Simulation summary

Crystal	Symmetry	System	Theory	Calculated band gap E<sub>g</sub> [eV]
AlO<sub>3</sub>Si	P-31m	(0001) plane strained biaxially by +1%	GW (G0W0@r²SCAN)	8.01
Au<sub>3</sub>CuO<sub>8</sub>Rb<sub>4</sub>	Cm	at a pressure of 2 GPa	MN15	4.47
CdPb<sub>3</sub>Se<sub>4</sub>	Amm2	at a pressure of 1 GPa	evGW0@PBEsol	0.72
AlBa<sub>2</sub>O<sub>6</sub>Ta	Fm-3m	-	HSE06 hybrid DFT	5.19
CGd<sub>3</sub>Sn	Pm-3m	lattice parameters set to Gd<sub>3</sub>SnO values	HSE06 hybrid DFT	0.00
Hf<sub>2</sub>S<sub>6</sub>Sn	P-3m1	-	r2SCAN meta-GGA	1.38
C<sub>20</sub>H<sub>16</sub>Br<sub>2</sub>	P-1	-	HISS	4.50
PbBeS2	R-3m	at 1.5 GPa	DFT (PBEsol)	0.00